DFT results

Formula & Space group & Method & Result \\
\hline
GePbSr & Pnma, orthorhombic & DFT-PBEsol & formation energy from the elements -0.40 eV per atom \\
AuNb5Pd4 & P4/mmm, tetragonal & DFT-PBEsol & B_0 211 GPa \\